Calculated properties

At the r²SCAN level, Cl_i in tungsten hemicarbide in #162 (energetically preferred site, Cl with 8 C and 6 W neighbors) shows a shortest Cl-C distance of 2.49 Å, a shortest Cl-W distance of 2.51 Å and a distance of Cl from the nearest ideal W site of 2.11 Å.